Crystal; Case; Method; Remark; Result
reaction Al(hfac)(CH3)* → Al(CH3)* + hfac* on Cu(111); hfac: hexafluoroacetylacetonate; r²SCAN+rVV10//rev-vdW-DF2; this method puts whole depositions too far uphill; ΔEr (each adsorbed species calculated separately) 1.52 eV
amorphous TiO2 surface with an OH density of 4.1 nm⁻²; reaction MoO2Cl2 → MoO2Cl* + Cl*, A = 1.46 nm² per cell; HSE06-D3(BJ)//r²SCAN+rVV10; "not checked against measurements; one patch of a glass that a learned potential made"; ΔE, separated reactants → adsorbed products -0.98 eV
CH3* → CH2* + H* on the Si/Ti-terminated C54-TiSi2(131) surface (lattice parameters a < b < c); -; RPBE//rev-vdW-DF2; not checked against measurements; ΔEr (each adsorbed species calculated separately) 0.19 eV
the reaction CHNH2* → CNH2* + H* on Si-terminated NiSi2(111); -; rev-vdW-DF2; not checked against measurements; ΔEr (each adsorbed species calculated separately) 0.73 eV
formation of surface-bound cyclopentadiene and H* from cyclo[CH2CH2CHCHCH]* on CoSi2(110) terminated by both cobalt and silicon; -; optB88-vdW//rev-vdW-DF2; not checked against measurements; ΔEr (each adsorbed species calculated separately) 0.02 eV
otherwise H-terminated Ge(001)-(2×1); reaction BH3(g) → BH2* + H* (dissociative adsorption) at the two atoms of one dimer (bare Ge and bare Ge), A = 2.56 nm² per surface cell; r²SCAN+rVV10; "not checked against measurements; other bonds change too"; energy of reaction, from isolated reactants to product -1.76 eV
surface dissociation step CH3CH2CHC* + * → CH3CHCHC* + H* on Al/Rh-terminated RhAl(110); -; RPBE//rev-vdW-DF2; not checked against measurements; ΔEr (each adsorbed species calculated separately) 0.48 eV
dissociation of adsorbed RhCl(PF3) into adsorbed Rh(PF3) and Cl on Rh(111); -; rev-vdW-DF2; this method puts whole depositions too far uphill; ΔEr (each adsorbed species calculated separately) 0.29 eV
surface reaction Mo(NH3)F3(ads) → MoF3(ads) + NH3(ads) on Mo/N-terminated β-Mo2N(001); -; optB88-vdW//rev-vdW-DF2; "this method puts whole depositions too far uphill; the program warned about an electronic state"; ΔEr (each adsorbed species calculated separately) -0.04 eV
amorphous Al2O3 surface with an OH density of 7.2 nm⁻²; "reaction O-H* + MoCl5 → O-MoCl4* + HCl at a full inhibitor layer of HCOOH (bound by HCOOH + OH* → CHO2* + H2O; 4.5 per nm²), A = 1.11 nm² per cell"; optB88-vdW//r²SCAN+rVV10; "not checked against measurements; one patch of a glass that a learned potential made; other bonds change too; the slab has a lower form"; "ΔE, separated reactants → adsorbed products -0.22 eV; ΔE_rxn (separated reactants → separated products) 0.20 eV"
bond scission of adsorbed Ti(CH2)(CH3) that gives Ti(CH3)* and CH2* on the Al-terminated (110) surface of Al3Ti; -; r²SCAN+rVV10//rev-vdW-DF2; "this method puts whole depositions too far uphill; may include the slab's own magnetism"; ΔEr (each adsorbed species calculated separately) 0.56 eV
Mo(110) surface, no adsorbates or surface termination groups; "reaction OMe* + H* → MeOH (ligand's removal by adsorbed hydrogen; following MeOH → OMe* + H*), A = 1.12 nm² per surface cell"; RPBE//r²SCAN+rVV10; not checked against measurements; "energy of reaction to the separated products 1.55 eV; surface reaction energy excluding product desorption 1.41 eV; desorption energy of the gaseous product 0.14 eV"
bare Si(111), with adatoms and rest atoms (2×2); etch step Cl2(g) → 2 Cl (each on 1 Si) (Cl2 breaking its Cl-Cl bond), surface area of 1.54 nm² per cell; rev-vdW-DF2//r²SCAN+rVV10; not checked against measurements; reaction energy referenced to the separated reactants -5.02 eV
scission of surface-bound RuH(PF2)2 into surface-bound RuH(PF2) and PF2 on Ru(0001); -; rev-vdW-DF2; this method puts whole depositions too far uphill; ΔEr (each adsorbed species calculated separately) -0.02 eV
Cl–H bond scission in HCl* to give Cl* and H* on Si-terminated hexagonal MoSi2(10-11); -; rev-vdW-DF2; not checked against measurements; ΔEr (each adsorbed species calculated separately) -1.51 eV
amorphous InGaZnO4 surface with an OH density of 6.9 nm⁻²; "reaction [C6H5N]H* + Hf(NMe2)4 → [C6H5N]Hf(NMe2)3* + HNMe2 (Hf(NMe2)4 = tetrakis(dimethylamido)hafnium) at a full inhibitor layer of aniline (bound by aniline + OH* → C6H6N* + H2O; 4.3 per nm²), A = 1.16 nm² per cell"; rev-vdW-DF2//r²SCAN+rVV10; "not checked against measurements; one patch of a glass that a learned potential made; the slab has a lower form"; ΔE_rxn (separated reactants → separated products) 2.22 eV
bare W(110); "reaction [S]* + Hf(OiPr)4 → OiPr* + [S]Hf(OiPr)3* (Hf(OiPr)4 = tetraisopropoxohafnium) at a full inhibitor layer of butanethiol (bound by BuSH → C4H9* + S* + ½ H2; 2.7 per nm²), 1.48 nm² cell"; r²SCAN+rVV10; not checked against measurements; "ΔE, separated reactants → adsorbed products 0.03 eV; ΔE_rxn (separated reactants → separated products) 4.67 eV"
dissociation of adsorbed SiCl3CH3 into adsorbed SiCl2CH3 and an adsorbed Cl atom on Si-terminated IrSi(011) (axes b < a < c); -; optB88-vdW//rev-vdW-DF2; not checked against measurements; ΔEr (each adsorbed species calculated separately) -1.42 eV
Cu2O(100) with 5.6 bridging OH/nm² (model of native copper oxide); "reaction [C2H5O]* + Ru(tmm)(CO)3 → [C2H5O]Ru(tmm)(CO)2* + CO (Ru(tmm)(CO)3 = tricarbonyl(trimethylenemethane)ruthenium) at a full inhibitor layer of ethanol (bound by EtOH + OH* → C2H5O* + H2O; 5.6 per nm²), less one molecule per cell,, A = 1.43 nm² per cell"; r²SCAN+rVV10; "not checked against measurements; a surface atom is drawn up, over an unknown barrier"; "ΔE, separated reactants → adsorbed products 1.53 eV; ΔE_rxn (separated reactants → separated products) 2.88 eV"
amorphous Si3N4 with 4.3 F and 4.3 NH per nm²; "etch step (*N)2SiF2 + CHF3(g) → (*N)SiF3 + *N(CHF2) (CHF3 breaking the Si-N back bond; once the site has reacted with 1 HF), at the Si that starts bonded to F at 1.58, F at 1.58, N at 1.72 and N at 1.74 Å, whose 1.72 Å bond breaks, 1.16 nm² cell"; rev-vdW-DF2//r²SCAN+rVV10; "not checked against measurements; its edge-sharing tetrahedra may be unusually reactive; one patch of a glass that a learned potential made; one site of one small amorphous model; the surface is metastable, as it has a lower form"; ΔE_rxn from isolated reactants to product -0.62 eV
the reaction Al(CH3O)* → Al* + CH3O* on Al-terminated Al3Ta(110); -; rev-vdW-DF2; this method puts whole depositions too far uphill; ΔEr (each adsorbed species calculated separately) -0.31 eV
Al(CH3CH(CH2)CH3)2(ad) + ScCl3(ad) → Al(CH3CH(CH2)CH3)2Cl(ad) + ScCl2(ad) on Al3Sc(111) (Al/Sc-terminated); -; optB88-vdW//rev-vdW-DF2; this method puts whole depositions too far uphill; ΔEr (each adsorbed species calculated separately) 0.74 eV
dissociation of adsorbed cyclo[CH(SiI3)CHCHCHCH] into adsorbed Cp and SiI3 on the Si-terminated TiSi(210) surface (lattice parameters b < c < a); -; optB88-vdW//rev-vdW-DF2; "not checked against measurements; an adsorbate has partly split"; ΔEr (each adsorbed species calculated separately) -1.32 eV
CH* + O* → OH* + C* on the Co(0001) surface; -; optB88-vdW//rev-vdW-DF2; not checked against measurements; ΔEr (each adsorbed species calculated separately) 0.62 eV